Computed values

LDA predicts that the (100) surface of CaFe2PAs (I4mm) (5.8 Å film) (remark: doubtful: it includes the strain energy of another functional's geometry) has a surface energy of 2.0 J/m2.
GGA-PBEsol gives Hg substituting for Al in AlAsN2O (Cc) (1 in 6) a substitution energy of 7.4 eV.
LDA predicts that HfZrCl8 (P2) (remark: doubtful: it includes the strain energy of another functional's geometry) has an energy of formation of -2.0 eV/atom.
LDA predicts that Sb at the Se position (site 2 of 2) in Ge4SSe2Te (Pm) (Sb doping level: 25%) has a theoretical gap between filled and empty levels of 0.000 eV.
GGA-PBEsol gives the (0 1 0) hafnium titanate surface (Pc) (9.4 Å thick film) a theoretical band gap of 2.9 eV. When HfTiO4 (orthorhombic, Pbcn) is measured, the optical gap is 3.42 eV (nanostructure, nanocrystalline sputtered film, allowed indirect transition, optical transmission).
PBE+D3(BJ) predicts that a sheet of InGa3Se4 (Cm) (2 layers) has a cleavage energy of 0.3 J/m2.
PBE+D3(BJ) gives I at the Se position (site 4 of 4) in ZrHfSe4 (P-3m1) (1/24 substitution) a lattice constant a of 3.726 Å, a lattice constant c of 24.48 Å, a mean distance from the doped site to its 3 nearest neighbours of 2.975 Å and a change in volume per atom of 1.075 %.
GGA-PBEsol gives the (1 1 0) copper indium telluride surface (I-42d) (6.7 Å thick film) (remark: doubtful: it includes the strain energy of another functional's geometry) a surface energy of 0.3 J/m2.
GGA-PBEsol gives a neutral O vacancy (site 3 of 4) in Ge3SiO8 (P2) (24-atom cell) a mean outward shift of the defect site's first shell of neighbours of -0.064 Å and a largest shift of a host atom of 0.463 Å.
GGA-PBE gives the (0001) dhcp aluminum surface (P63/mmc) (7.1 Å thick film) a mean distance to the nearest neighbour of 2.840 Å, a distance between the film's outermost nuclei of 4.738 Å and a shortest distance between two atoms of 2.840 Å.
GGA-PBEsol gives Ba substituting for Sr in Sr2Sc2CAs2 (P-6m2) (1 in 8) a density of states within about 0.4 eV of the Fermi level of 0.397 states/eV per atom.
r²SCAN gives vanadium at the W position in a sheet of tungsten disulfide (1/12 substitution) a theoretical widest gap near the Fermi level of 1.323 eV and a theoretical gap between filled and empty levels of 0.000 eV.
r²SCAN+D3(BJ)-ATM gives O at the N position (site 1 of 4) in Ti3Hf4N7 (R-3m) (O doping level: 3.57%) a density of states within about 0.4 eV of the Fermi level of 0.338 states/eV per atom.
GGA-PBEsol predicts that a neutral Ge-on-Si antisite (4-fold site) in Si2CGe (P3m1) (supercell size: 36 atoms) has a density of states within about 0.4 eV of the Fermi level of 0.233 states/eV per atom.
r²SCAN gives a neutral Ge vacancy (next to 4 Si) in SnGeSi (P3m1) (24-atom cell) a mean outward shift of the defect site's first shell of neighbours of -0.624 Å and a largest shift of a host atom of 2.184 Å.
PW91+U predicts that Bi4Pt4Gd3La (P-43m) (remark: doubtful: it includes the strain energy of another functional's geometry) has an energy of mixing from GdPtBi and LaPtBi in the F-43m structure of 4.252 meV/atom.
GGA-PBEsol gives MoTi4N5 (C2/m) a lowest optical phonon at the zone centre (negative if imaginary) of 118.4 cm⁻¹.
PET-MAD-S 1.6 (machine-learned potential) predicts that cubic gallium antimonide has a bulk modulus of 48 GPa. Measurements on it find a bulk modulus of 56.4 GPa.
GGA-PBEsol predicts that the (0 0 1) Al4CoLa surface (Pmma) (20.8 Å thick film) has a surface energy of 1.3 J/m2.
r²SCAN gives the (11-20) AlGa2AsSb2 surface (P3m1) (6.4 Å thick film) an electron affinity of 4.7 eV.
PET-MAD-S 1.6+D3(BJ) (machine-learned potential) gives a sheet of W2SSe3 (P2/m) (2 layers) a cleavage energy of 0.5 J/m2.
r²SCAN gives a neutral missing S atom (site 3 of 3) in Zn5S3SeTe (Cm) (30-atom supercell, elemental reference states) (remark: doubtful: it includes the strain energy of another functional's geometry) a defect formation energy of 4.2 eV.
r²SCAN gives Al8Ni4NbTaTi2 (Fmm2) a density of states within about 0.4 eV of the Fermi level of 0.681 states/eV per atom.
PET-MAD-S 1.6 (machine-learned potential) predicts that the (1 1 1) cesium hexachlorogermanate surface (Fm-3m) (17.1 Å thick film) has a surface energy of 0.1 J/m2.